antiperovskite CGaNi3 was studied in MACE-MPA-0 (machine-learned potential), where its volume equals 10.8 Å³ per atom.
C9H6CrO3 (P21/m) was studied in LDA, where its electron band mass equals 3.13 m₀.
Within r²SCAN, GeIn2SnSr3 (No. 44) is found to have a heat of formation of -0.66 eV per atom.
Within r2SCAN+D3(BJ), elemental sulfur (No. 15) (under 3 GPa pressure) is found to have a computed electronic band gap of 1.45 eV. As measured, S (native sulfur, Fddd) at ambient pressure has a band gap of 2.6 eV (approximate).